Computed values

| Crystal | Space group | Case | expt. | Method | Result |
|---|---|---|---|---|---|
| rock-salt GaN | Fm-3m | - | GaN (P63mc): Young's modulus = 295 GPa (nanoindentation); GaN (wurtzite, P63mc): shear modulus = 121 GPa (single crystal, indentation) | DFT-r2SCAN | Voigt–Reuss–Hill shear modulus 164.5 GPa; Hill Young's modulus E$_{H}$ 403.4 GPa; C$_{11}$ 375.5 GPa; C$_{12}$ 180.5 GPa; C$_{44}$ 233.6 GPa |
| PtCo$_{2}$Fe$_{3}$ | Imma, No. 74 | (001) in-plane biaxial strain of -0.5% | - | DFT-PBE | longest Co bond length in the first coordination shell 2.821 Å; strain component in the direction normal to (001) 0.516 % |
| monoclinic Cr$_{3}$Te$_{4}$ | - | - | - | DFT-PBE | shortest Te–X distance (X in the first shell) 2.715 Å; longest Te bond length in the first coordination shell 2.846 Å |
| Be$_{3}$HgS$_{2}$Se$_{2}$ | Pmm2, No. 25 | (010) in-plane biaxial strain of -2% | - | DFT-PBEsol | atomic volume 17.6 A^3/atom |